1. Pm-3m HoTl(110) on Pnma SrTa2O6(001): r²SCAN+rVV10 shortest nearest-neighbour distance across the interface 2.24 Å, interface dipole potential step ΔV 0.620 eV
2. P42/nmc ZrO2(001) on C2/c LuNbO4(010): r²SCAN+rVV10 shortest nearest-neighbour distance across the interface 2.20 Å
3. cubic NaCl(110)/cubic Cu3NbS4(110), fit 2: r²SCAN+rVV10 shortest nearest-neighbour distance across the interface 2.20 Å
4. hexagonal Ti(0001)/hexagonal Al5C3N(0001): r²SCAN+rVV10 shortest nearest-neighbour distance across the interface 2.26 Å, interface dipole potential step ΔV 1.42 eV